Q: What does MACE-MPA-0+D3(BJ) (machine-learned potential) give for MgZrO3 in P4mm?
A: The formation energy is -2.94 eV/atom.

Task: estimate the CHGNet 0.3.0 (machine-learned potential) result for O3VY in No. 74.
Answer: lowest zone-center optical phonon frequency (negative if imaginary) -46.94 cm⁻¹

Q: What does mBJ give for palmierite-type O8P2Sr3 (-0.8% biaxial strain in the (0001) plane)?
A: The calculated direct gap Eg,dir is 7.658 eV.

Task: estimate the r2SCAN result for SnO2 in P6222 (at 4 GPa) (remark: doubtful).
Answer: mh* (harmonic average over directions) 7.451 m₀

Task: estimate the WC result for a sheet of Sn2CO2 (+1.5% biaxial strain in its plane).
Answer: calculated band gap 0.90 eV

Q: What does SevenNet-l3i5 (machine-learned potential) give for YSi2NbO8 in I-4 (-3.6% biaxial strain in the (001) plane)?
A: The cell volume per atom is 9.9 Å³/atom.

Task: estimate the PBEsol result for a sheet of Mo2SSe3 (-1.6% biaxial strain in its plane) (remark: doubtful).
Answer: ionization potential 5.58 eV

Q: What does PBEsol give for Al7BN8 in No. 6?
A: The cell volume per atom is 9.9 Å³/atom.

Q: What does revTPSS give for MnPtGe in P42/mmc?
A: The DOS near EF (about ±0.2 eV) is 0.445 states/eV per atom, the spin polarization near the Fermi level is -5.98 % and the maximum site-projected spin moment is 3.968 μB.

Task: estimate the r2SCAN+D3(BJ) result for AuLiSnZn in No. 216.
Answer: DOS near EF (about ±0.2 eV) 0.208 states/eV per atom

Q: What does PBE0@PBE give for Ga2LaO6Y in No. 123 (at 2 GPa)?
A: The calculated direct gap Eg,dir is 6.039 eV.

Task: estimate the PBEsol result for NiAs-type molybdenum mononitride (-0.5% biaxial strain in the (0001) plane).
Answer: ε⊥ (normal to the (0001) plane) 0.310 %

Task: estimate the PBEsol result for CrN2Ta in No. 123.
Answer: cell volume per atom 9.7 Å³/atom

Q: What does MACE-MPA-0 (machine-learned potential) give for ordered Li3Cd0.5Zn0.5 in No. 166 (remark: without LO-TO splitting)?
A: The highest-frequency Γ mode without LO–TO splitting is 343 cm⁻¹.

Q: What does HSE06@PBE give for vacancy-ordered double perovskite cesium hexachlorotellurate in No. 225 (-1% uniaxial strain along [110])?
A: The calculated direct gap Eg,dir is 3.615 eV.

Q: What does PW91 give for calcium difluoride (CaF2) in No. 26?
A: The calculated direct gap Eg,dir is 6.725 eV.
Experimentally, CaF2 (fluorite, Fm-3m) has a smallest direct gap of 11.7 eV (single crystal, Γ15-Γ1 interband transition, above exciton peak, reflection spectra).

Q: What does PBEsol give for Sc2GaN3 in P-3m1?
A: The lowest zone-center optical phonon frequency (negative if imaginary) is 115.8 cm⁻¹.

Task: estimate the PBEsol result for Nb5Mn5Si6 in P31m (remark: doubtful: it includes the strain energy of another functional's geometry).
Answer: formation energy -0.45 eV/atom

Task: estimate the PBE result for InAl2P3 in P3m1 (at 8 GPa).
Answer: lowest zone-center optical phonon frequency (negative if imaginary) 52.64 cm⁻¹ and mean high-frequency relative permittivity 8.658

Task: estimate the PBEsol result for Cd7ZnS4Te4 in R3m (+3% uniaxial strain along [0001]).
Answer: cell volume per atom 28.8 Å³/atom

Q: What does PBEsol give for AsCl2CsSr2 in No. 187?
A: The lattice constant a is 4.388 angstrom, the length of lattice vector c is 11.95 angstrom, the mass per unit volume is 3.783 g/cm³, the mean nearest-neighbour distance is 3.172 angstrom, the shortest Cs–neighbor distance in the first coordination shell is 3.392 angstrom and the maximum distance from Cs to its first-shell neighbors is 3.392 angstrom.

Q: What does PBEsol give for Ni4SiPd3 in Pm (on the lattice of Ni4SiGe3)?
A: The magnetic moment is 0.13 μB per atom.

Q: What does PBEsol give for NSn3Tl in No. 221?
A: The DOS near EF (about ±0.2 eV) is 0.585 states/eV per atom.

Q: What does PBE+D3(BJ) give for InTe in R3m (on the lattice of InSe) (remark: without LO-TO splitting)?
A: The highest-frequency Γ mode without LO–TO splitting is 235 cm⁻¹.

Task: estimate the PBE result for In3Al2P5 in R3m (+2.4% biaxial strain in the (0001) plane).
Answer: ε⊥ (normal to the (0001) plane) -1.231 %

Task: estimate the r2SCAN result for diamond-cubic germanium.
Answer: calculated band gap 0.36 eV

Task: estimate the SevenNet-0 (machine-learned potential) result for a sheet of WTe2 (+2% biaxial strain in its plane).
Answer: total energy per atom referenced to zero strain 5.555 meV atom⁻¹ and mean normal membrane stress (tension positive) 1.152 N/m

Q: What does r2SCAN give for N3Ti2Zr in No. 71?
A: The maximum distance from N to its first-shell neighbors is 2.237 angstrom.

Q: What does rSCAN give for C3Sn5 in No. 8 (remark: doubtful: it includes the strain energy of another functional's geometry)?
A: The formation energy is 0.92 eV/atom.

Q: What does PBE give for In3Na5O4 in No. 25 (-0.5% uniaxial strain along [010])?
A: The total energy per atom referenced to zero strain is 0.067 meV atom⁻¹ and the applied uniaxial stress (σ > 0 for tension) is -0.167 GPa.

Task: estimate the PBEsol result for O5Pb2W in No. 62.
Answer: electron effective mass m* 0.77 m₀

Q: What does LDA give for CuGe2O6Sn3 in No. 99?
A: The cell volume per atom is 14.8 Å³/atom.